Computed values

In4NP3 (P3m1, #156), (11-20) surface, 10.0 Å thick layer | PBEsol+D3 | E_vac − E_CBM 4.54 eV
Ag3AuHg2O8 (P-1, #2) | hybrid DFT (HSE06) (remark: doubtful: it includes the strain energy of another functional's geometry) | energy relative to the composition-weighted average of Ag2HgO4 and Au2HgO4 in their I41/a forms -2.561 meV per atom
GdSi (Pnma, #62), (010) surface, 7.7 Å thick layer | HISS | E_vac − EF 3.25 eV
NbCuTe2 (P2_1/m, #11), (010) surface, 7.5 Å thick layer | hybrid DFT (HSE06) | calculated direct band gap 1.092 eV
Ta2NbMo8 (C2/m), (001) surface, 20.5 Å film | r2SCAN+SOC | DOS within ~0.2 eV of EF 0.600 states/eV per atom
CaGe2 (P-3m1, #164), Hf_{Ca} defect (7-fold site), 1 out of 12 | GAM | DOS within ~0.4 eV of EF 0.305 states/eV per atom
B20 NiSi, Be_{Si} defect, 12.5% Be-doped | DFT-PBEsol | DOS within ~0.4 eV of EF 0.289 states/eV per atom
Sr2TiPd3As4 (P-4m2, #115) | TM (remark: doubtful: it includes the strain energy of another functional's geometry) | formation energy from the elements -0.84 eV per atom
CaPbO3 (Pnma, #62), (001) surface, 8.5 Å thick layer | r2SCAN+rVV10 | specific surface energy 1.27 J m-2
ScRuIn (P-62m, #189), (10-10) surface, 17.5 Å thick layer | hybrid DFT (HSE06) | calculated band-gap energy 0.00 eV
YRhTe (F-43m, #216) | DFT-PBEsol | V/N 22.4 Å³ per atom
KOsOCl4 (C2/m, #12), nanosheet, layer count 2 | r2SCAN+D3(BJ) | DOS within ~0.2 eV of EF 0.580 states/eV per atom
VP2O7 (P1) | r2SCAN+rVV10 | maximum local spin moment 0.784 μB
Ga3PAsSb (Cmc2_1, #36) | DFT (LDA) | formation energy from the elements -0.26 eV per atom
Na3LuCl6 (R-3, #148) | PET-OMAD-S (machine-learned potential) | V/N 25.7 Å³ per atom
W3Mo5N4 (Pmm2, #25), V_{N}^0 defect (site 2 of 4), 24-atom host supercell, chemical potentials taken from the elemental phases | MACE-MPA-0 (machine-learned potential) | E_f 1.46 eV